Computed values

Crystal  Symmetry  Case  Method  Remark  ²⁹Si isotropic hf coupling (Axx + Ayy + Azz)/3 [MHz]  ²⁹Si dipolar hyperfine coupling T (A∥ = a_iso + 2T) [MHz]
zircon-type hafnium silicate  -  N_O-B_Si pair, charge -1, spin 1/2, about Cs symmetry, nucleus: Si with 4 O at 1.62 to 1.63 Å, 4.12 Å from the atom with the most spin  HSE06  the isotropic part lacks core polarization  1.01  -0.20
α-quartz SiO2  P3221  Mg on Si's site next to S on O's site, charge +1, spin 1/2, about C1 symmetry, nucleus: Si with 3 O at 1.59 to 1.61 Å and 1 S at 2.32 Å, 2.32 Å from the atom with the most spin  HSE06  this charge is never the stable one; the isotropic part lacks core polarization  15.8  -0.90
diamond cubic silicon  Fd-3m  Ni_i-Se_Si pair, charge +1, spin 1/2, about Cs symmetry, nucleus: Si with 4 Si at 2.35 to 2.36 Å, 7.89 Å from the atom with the most spin, mean of 2 alike  HSE06  probably depends on the cell's size; the isotropic part lacks core polarization  -11.2  -0.84
4H-SiC  P63mc  Cl on C's site next to N on C's site, 4H polytype, charge -1, spin 1/2, on the hexagonal site of C and the hexagonal site of C, about C1 symmetry, nucleus: Si with 4 C at 1.88 to 1.90 Å, 2.68 Å from the atom with the most spin  DD-PBE0 on HSE06 geometries  the isotropic part lacks core polarization  -18.5  -1.59
beta-silicon nitride  -  Re_Si center, charge +1, spin 1, about Cs symmetry, nucleus: Si with 4 N at 1.71 to 1.75 Å, 3.15 Å from the atom with the most spin  PBEsol on HSE06 geometries  the isotropic part lacks core polarization  -10.9  -1.26